r²SCAN predicts that the (10-12) surface of BaCaSi in P-62m has a surface energy σ of 0.65 J/m².
r2SCAN+rVV10 gives the hexagonal LiV3Te4 (10-10) surface in P63/mmc a surface energy σ of 0.72 J/m².
GGA-PBEsol predicts that the (201) surface of Th4CoPd14In in C2/m has a surface energy σ of 1.62 J/m².
r²SCAN predicts that the tetragonal Li2HgZnI4 (301) surface in I-42m (remark: perhaps lowered by a distortion) has a surface energy σ of 0.02 J/m².
r²SCAN gives the hexagonal MnRhGe (0001) surface in P63/mmc a surface energy σ of 1.13 J/m².
r²SCAN gives the tetragonal zinc antimonate (210) surface in P42/mnm (remark: may be polar) a surface energy σ of 1.53 J/m².
r²SCAN predicts that the tetragonal LaTiN2 (103) surface in P4/nmm has a surface energy σ of 1.23 J/m².
r2SCAN+D4 gives the (011) surface of HfAsSe in Immm a surface energy σ of 0.65 J/m².
r²SCAN predicts that the hexagonal MgVCr2C2 (0001) surface in P63/mmc has a surface energy σ of 1.47 J/m².
r²SCAN gives the (111) surface of CuMn4GaSe8 in F-43m a surface energy σ of 0.47 J/m².
r²SCAN gives the (11-26) surface of Hf3O in R-3c a surface energy σ of 2.24 J/m².
r2SCAN+rVV10 gives the trigonal LiZnIn3Bi4 (0001) surface in P3m1 a surface energy σ of 0.34 J/m².
r²SCAN predicts that the (001) surface of Mn3Fe in P4/mmm has a surface energy σ of 1.99 J/m².
r²SCAN predicts that the tetragonal NbV2Mn6 (110) surface in I4/mmm has a surface energy σ of 1.96 J/m².
r²SCAN predicts that the rhombohedral PtTe (0001) surface in R-3m has a surface energy σ of 0.14 J/m².
r²SCAN predicts that the cubic InGe14As (211) surface in F-43m has a surface energy σ of 0.88 J/m².
r²SCAN gives the (111) surface of Sc2Pd3PtGa2 in Pmc21 a surface energy σ of 1.50 J/m².
r2SCAN+rVV10 gives the monoclinic KNbMoO6 (110) surface in Cc a surface energy σ of 0.49 J/m².
r²SCAN predicts that the tetragonal Na2Zn2O3 (100) surface in P41212 has a surface energy σ of 0.70 J/m².
r²SCAN gives the rhombohedral Y2Mn3Al (01-12) surface in R-3m a surface energy σ of 1.44 J/m².
r²SCAN gives the orthorhombic divanadium phosphide (051) surface in Amm2 a surface energy σ of 2.07 J/m².
r2SCAN+rVV10 predicts that the orthorhombic HgCdO2 (010) surface in Pnnm has a surface energy σ of 0.68 J/m².
r²SCAN predicts that the (20-21) surface of TaCoB in P-62m has a surface energy σ of 3.27 J/m².
r²SCAN predicts that the tetragonal Co2Pd4P (112) surface in P4/mmm has a surface energy σ of 1.42 J/m².